{"compound": "V6Mn5Co", "space_group": "Immm", "method": "r2SCAN", "magnetic moment per atom [μ_B/atom]": 0.1}